BiCo$_2$BP$_2$O$_{10}$ (P2$_1$/m) | r2SCAN+U | r.m.s. amplitude of vibration of oxygen parallel to the a axis at 298 K: 0.082 Å | u$_{rms}$(O) along b at 298 K: 0.084 Å | root mean square atomic displacement (O, ∥ c, 298 K): 0.084 Å
olivine Mn$_2$GeS$_4$ | r2SCAN | r.m.s. amplitude of vibration of manganese parallel to the a axis at 298 K: 0.115 Å | u$_{rms}$(Mn) along b at 298 K: 0.115 Å | root mean square atomic displacement (Mn, ∥ c, 298 K): 0.111 Å | r.m.s. amplitude of vibration of germanium parallel to the a axis at 298 K: 0.093 Å | u$_{rms}$(Ge) along b at 298 K: 0.095 Å | root mean square atomic displacement (Ge, ∥ c, 298 K): 0.078 Å